Crystal; Space group; System; Method; Remark; Result
Al2AsSb; P3m1; (11-20) surface, 10.4 Å film; vdW-DF3-opt1; -; calculated smallest direct gap 1.261 eV
cubic Au7Ni; Fm-3m, cubic; substitutional Pt impurity at the Au site (next to 10 Au and 2 Ni), 1/28 substitution; DFT-PBEsol; doubtful; density of states within about 0.4 eV of the Fermi level 0.521 states/eV per atom
tetragonal Mg4CdO5; I-4, tetragonal; -; DFT-r2SCAN; -; "density 3.817 g/cm³; mean distance to the nearest neighbour 1.993 Å; lattice constant a 7.344 Å; lattice constant c 4.673 Å; mean distance from Mg to its 4 nearest neighbours 1.974 Å"
orthorhombic HfZn2O4; Pbam, orthorhombic; substitutional Ta impurity at the Hf site, 1/4 substitution; DFT-r2SCAN; -; "net spin moment of the cell 0.936 μB; largest spin moment on one atom 0.656 μB"
SrHgO2; R-3m; In substituting for Hg, 1 in 7; MS1; doubtful: it includes the strain energy of another functional's geometry; substitution energy 0.42 eV
CdZn4SeTe4; R3m; (11-20) surface, 8.6 Å film; DFT-PBEsol; -; surface energy 0.27 J/m2
rhombohedral OsBaF6; R-3m, rhombohedral; -; DFT-r2SCAN; -; net moment 0.25 μB/atom
orthorhombic Ga2CuAsSe2; Cmc21, orthorhombic; -; PBEsol+D3; doubtful: it includes the strain energy of another functional's geometry; energy of formation -0.33 eV/atom